## V2AlC (space group P63/mmc, no. 194), vacancy-mediated migration of Ti, occupying the Al lattice site, associated with a missing Al atom
RPBE on r²SCAN geometries results
remark: not checked against measurements; activation energies built on it missed their lab check
barrier to migration parallel to the (001) plane: 0.99 eV
energy of the highest solute–vacancy exchange transition state above the lowest-energy solute–vacancy pair: 0.99 eV

## Mo3Si (space group Pm-3n, no. 223), vacancy-mediated migration of La, occupying the Mo lattice site, associated with a missing Mo atom
RPBE on r²SCAN geometries results
remark: not checked against measurements; activation energies built on it missed their lab check
migration energy along [010]: 4.62 eV
upper bound on the migration barrier for three-dimensional diffusion: 5.01 eV
energy of the highest solute–vacancy exchange transition state above the lowest-energy solute–vacancy pair: 4.62 eV